| compound | symmetry | case | method | remark | result |
|---|---|---|---|---|---|
| UPS | P4/nmm, #129 | (100) face, slab thickness = 7.4 Å | LDA+SOC | doubtful: it includes the strain energy of another functional's geometry | surface energy 1.55 J/m² |
| Nb8Al intermetallic | Fmmm, #69 | - | PET-MAD-S 1.6 (machine-learned potential) | - | formation energy -0.07 eV per atom |
| WP2 (tungsten diphosphide) | Cmc21, #36 | W-site Cu, 1 in every 12 substituted | SOGGA | - | density of states within about 0.4 eV of the Fermi level 0.221 states/eV per atom |
| In3P2Sb | P3m1, #156 | neutral P self-interstitial, 48 atoms/cell | r2SCAN | - | largest shift of a host atom 0.213 Å |
| RbAg2Cl3 | - | (010) film, about 8 Å thick (on the ordered crystal's own axes), with Au for the outermost Ag | SCAN+rVV10 | - | calculated band gap 1.09 eV |
| Ag2Al2TeSe3 | Fmm2, #42 | - | PET-OMat-S+D3(BJ) (machine-learned potential) | - | bulk modulus 54 GPa |
| blue gold (AuIn2) | - | In-site Sb, 1 in every 16 substituted | HSE06 | - | density of states within about 0.4 eV of the Fermi level 0.301 states/eV per atom |
| rubidium thallium sulfide (RbTlS) | C2/m, #12 | - | r2SCAN | - | lattice constant a 13.41 Å; lattice constant b 4.421 Å; lattice constant c 7.721 Å |
| Ni2ZnAl2 intermetallic | P4/mbm, #127 | Zn-site Li, Li doping level: 25% | HSE12s | - | density of states within about 0.4 eV of the Fermi level 0.199 states/eV per atom |
| γ′-Pt3Al | - | Al-site Na, 1 in every 8 substituted | AM05 | - | density of states within about 0.4 eV of the Fermi level 0.647 states/eV per atom |
| osmium bismuth selenide (OsBiSe) | P21/c, #14 | (010) face, slab thickness = 12.8 Å | PBEsol | - | electron affinity 4.44 eV |
| strontium calcium telluride (Sr4CaTe5) | I4/mmm, #139 | (110) face, slab thickness = 13.1 Å | HSE06 | - | electron affinity 2.41 eV |
| MgLaScIn | F-43m | neutral O interstitial, 32-atom cell, from the pure elements | MACE-MPA-0 (machine-learned potential) | - | formation energy -4.49 eV |
| Cs2CuMnCl6 | I4/mmm | (100) surface, 3.6 Å film | r2SCAN | - | electron affinity 5.02 eV |
| rhombohedral chromium trichloride | - | ultrathin sheet, layer count 2 | r²SCAN+rVV10 | - | ionization energy 7.38 eV |
| gallium aluminum arsenide (Ga7AlAs8) | Cmm2, #35 | As-site Ge (site 1 of 4), 1 in every 16 substituted | r²SCAN+rVV10 | doubtful | substitution energy 1.35 eV |
| WPtAl | I-4m2 | - | mBEEF | - | density of states within about 0.4 eV of the Fermi level 0.473 states/eV per atom |
| Ti3Rh2In3 intermetallic | P-62m, #189 | - | r²SCAN+SOC | - | density of states within about 0.4 eV of the Fermi level 0.584 states/eV per atom |
| zirconium indium carbide (Zr3InC) | Pm-3m, #221 | Zr-site Nb, Nb doping level: 8.33% | r2SCAN | doubtful: the cells may differ in a second way, such as a distortion that only some of them made, so their differences needn't come from the stated change | mean distance from the doped site to its 2 nearest neighbours 2.234 Å |
| Ni4Zn3Ge | I4/mmm | (100) surface, 7.7 Å film | PBEsol | - | density of states within about 0.2 eV of the Fermi level 0.527 states/eV per atom |
| lanthanum cobalt arsenide (LaCoAs2) | P4/nmm, #129 | (100) face, slab thickness = 11.7 Å | PBEsol | - | calculated band gap 0.00 eV |
| FrTl2Cl3 | I4/mmm | (100) surface, 9.4 Å film | PBEsol | - | electron affinity 1.92 eV |
| HfTi9Ge6 | P312 | - | r2SCAN | - | lattice constant a 7.594 Å; lattice constant c 5.266 Å |
| scandium bismuth iron oxide (ScBiFe2O6) | Amm2, #38 | neutral O monovacancy (next to 1 Fe), 30 atoms/cell | r²SCAN+rVV10 | not the ground state | net spin moment of the cell 28 μB; largest spin moment on one atom 3.808 μB |